## Nb4Pd8TlInGa2 (Fmmm)
PBEsol results
transverse speed of sound in a polycrystal: 2.251 km/s
elastic Debye temperature: 300.0 K

## monoclinic Bi2InO4F (C2/m, no. 12), (0 1 0) slab, 8.5 Å film
SG4 results
theoretical band gap: 1.74 eV

## rhombohedral Mg2CdZn2O5 (R-3m, no. 166)
LDA results
theoretical widest gap near the Fermi level: 1.356 eV
theoretical gap between filled and empty levels: 1.356 eV

## monoclinic Pd3Pt3CoAl2 (Cm, no. 8)
PBEsol+DMFT results
theoretical band gap: 0.00 eV

## tetragonal Ti3Te2 (I4/mmm, no. 139), nanosheet, 2 layers
LDA results
theoretical band gap: 0.00 eV

## ZrTi3N2 (Amm2), (010) surface, 13.9 Å film
LDA results
work function: 3.65 eV

## Hf3PtAl3Ge2 (P31m), neutral Hf vacancy, 27-atom cell, from the pure elements
PBEsol results
formation energy: 1.63 eV

## monoclinic Ca2CdI6 (C2/m, no. 12), nanosheet, 2 layers
r2SCAN+D3(BJ) results
cleavage energy: 0.18 J/m2

## tetragonal CaScSe2 (P4/nmm, no. 129), neutral Sc antisite on the Se site (Sc_Se) (next to 1 Ca and 5 Sc), 32-atom cell, from the pure elements
PET-OMAD-S (machine-learned potential) results
formation energy: 6.15 eV

## cubic ZrRhAs (F-43m, no. 216), (1 1 0) slab, 10.7 Å film
WC results
remark: doubtful: it includes the strain energy of another functional's geometry
surface energy: 1.94 J/m2

## LiC2HO2 (P-1), N substituting for O (site 2 of 2), 1 in 16
r2SCAN results
lattice constant a: 3.342 Å
lattice constant b: 4.968 Å
lattice constant c: 7.459 Å
mean distance from the doped site to its nearest neighbour: 1.301 Å
change in volume per atom: 1.288 %

## trigonal Ca3Ag2Zn2P4 (P-3m1, no. 164), Y-on-Ca substitution (Y_Ca) (next to 3 Ag, 6 P and 3 Zn), 1 in 9
r2SCAN results
substitution energy: 0.21 eV

## hexagonal ZrRh3Ge2 (P63/mmc, no. 194)
r2SCAN results
lattice constant a: 4.252 Å
lattice constant c: 11.72 Å

## Li4SrAs2 (R-3m)
LDA results
mean electron effective mass: 0.38 m_e

## YSc3Ni4 (R-3m)
PET-OMat-S (machine-learned potential) results
shear modulus (Hill average): 32.48 GPa
Young's modulus (Hill average): 86.96 GPa
elastic constant C11: 152.0 GPa
elastic constant C12: 70.95 GPa
elastic constant C13: 76.99 GPa
elastic constant C33: 89.32 GPa

## Hf3Zr3Ti2N8 (Cm), neutral N vacancy (next to 2 Hf, 2 Ti and 2 Zr), 48-atom cell
OFR2 results
density of states within about 0.4 eV of the Fermi level: 0.377 states/eV per atom

## monoclinic Sr3Au2Ga4 (C2/m, no. 12)
r2SCAN results
shortest distance between two atoms: 2.590 Å

## trigonal Tl2Po (P3, no. 143), Sb-on-Po substitution (Sb_Po) (site 1 of 3), 11.1% Sb
SOGGA11-X results
remark: doubtful
theoretical widest gap near the Fermi level: 1.357 eV
theoretical gap between filled and empty levels: 1.357 eV
net spin moment of the cell: 1 μB
largest spin moment on one atom: 0.353 μB

## tetragonal MgScZr (I4mm, no. 107)
PET-OMat-S (machine-learned potential) results
remark: without LO-TO splitting
highest zone-center phonon frequency: 229 cm-1

## orthorhombic MgCoCuO3 (Pmn21, no. 31)
r2SCAN results
density: 5.611 g/cm³
mean distance to the nearest neighbour: 1.993 Å
lattice constant a: 4.131 Å
lattice constant b: 3.054 Å
lattice constant c: 9.137 Å
mean distance from Cu to its 4 nearest neighbours: 2.029 Å

## tetragonal ZrIn2Al (I4/mmm, no. 139), (1 0 0) slab, 6.2 Å film
r2SCAN results
surface energy: 1.37 J/m2

## rhombohedral Ru3Rh3Co2 (R-3m, no. 166), (11-20) slab, 4.0 Å film
PBEsol results
theoretical band gap: 0.00 eV

## orthorhombic Zr2TiIr2In3 (Amm2, no. 38), (0 1 0) slab, 12.9 Å film
PBEsol results
surface energy: 1.93 J/m2

## Fe4CoAl, film with its surfaces parallel to the (110) planes, about 8 Å thick, with Ga for the outermost Al
PBEsol results
work function: 4.86 eV

## tetragonal Ti2Ag (I4/mmm, no. 139), Sb-on-Ti substitution (Sb_Ti), 1 in 18
BEEF-vdW results
remark: doubtful: it includes the strain energy of another functional's geometry
substitution energy: -0.42 eV

## tetragonal Hg2ZnSTe2 (I-4m2, no. 119), (1 0 0) slab, 10.9 Å film
r2SCAN results
mean distance to the nearest neighbour: 2.587 Å
distance between the film's outermost nuclei: 9.545 Å
shortest distance between two atoms: 2.485 Å

## triclinic Pd3Ag7 (P-1, no. 2)
HSE06 results
density of states within about 0.4 eV of the Fermi level: 0.223 states/eV per atom

## triclinic Mg4ZnSSe4 (P1, no. 1)
PBEsol results
volume: 24.6 Å³/atom

## LiNi2IO6 (R3), neutral Li vacancy, 40-atom cell, from the pure elements
SCAN+rVV10 results
remark: doubtful: it includes the strain energy of another functional's geometry
formation energy: 5.01 eV

## β-H2CoO2, nanosheet, 3 layers
rev-vdW-DF2 results
density of states within about 0.2 eV of the Fermi level: 0.894 states/eV per atom
spin polarisation near the Fermi level: -99.87 %
largest spin moment on one atom: 2.611 μB

## rhombohedral CoNi2Sn4 (R-3m, no. 166)
r2SCAN results
density of states within about 0.4 eV of the Fermi level: 0.539 states/eV per atom

## orthorhombic Zr2Co2Al (Immm, no. 71), (0 1 0) slab, 15.6 Å film
LDA results
density of states within about 0.2 eV of the Fermi level: 0.876 states/eV per atom